DFT results

Formula; Space group; Method; Remark; Alloy formation enthalpy from the P4/mmm parent compounds Cs2AgSbI6 and Rb2AgSbI6 [meV/atom]
CsRbAgSbI6; P4mm; rev-vdW-DF2; doubtful: it includes the strain energy of another functional's geometry; -0.354